{"formula": "InBiS2", "sg": "C2/m", "xc": "GGA-PBEsol", "shortest bond length from S to its first coordination sphere [Å]": 2.581, "longest S bond length in the first coordination shell [Å]": 2.766}